DFT results

- reaction Al(CH3CH(CH2)CH3)2(Me-amd)* → Al(CH3CH(CH2)CH3)(Me-amd)* + CH3CH(CH2)CH3* on Al/Cu-terminated θ-CuAl2(101), Me-amd: N,N'-dimethylacetamidinate: harmonic transition-state theory on RPBE//rev-vdW-DF2 (remark: the reactant is unbound in this method, so this means little) log10(kf/s⁻¹) at 200 °C 9.1, log10(kf/s⁻¹) at 300 °C 9.7, log10(kf/s⁻¹) at 400 °C 10.1
- reaction Al(C2H5)(Cp)* → Al(Cp)* + C2H5* on Al/Rh-terminated RhAl(110): harmonic transition-state theory on r2SCAN+rVV10//rev-vdW-DF2 (remark: the same calculation in rev-vdW-DF2 missed its lab check on barriers; an adsorbate's ring lies on the surface, and has nearly left its metal) log10(kf/s⁻¹) at 200 °C 0.6, log10(kf/s⁻¹) at 300 °C 2.9, log10(kf/s⁻¹) at 400 °C 4.6